FeRh4RuTi6 in I4/mmm by vdW-DF-C09 (remark: doubtful: it includes the strain energy of another functional's geometry) => energy of mixing from Ti3FeRh2 and Ti3RuRh2 in the P4/mmm structure 5.668 meV/atom